Computed values

DFT-PBEsol predicts that LaAlTe2 (lanthanum aluminum telluride) [Pm, monoclinic] (-3.6% axial strain along [001] at fixed cross-section) has an energy relative to the unstrained cell of 14.35 meV/atom and a uniaxial stress, positive in tension of -4.757 GPa.
r2SCAN+rVV10 predicts that Cd6SSe2Te3 [Pm, monoclinic] has an electron effective mass of 0.09 electron masses.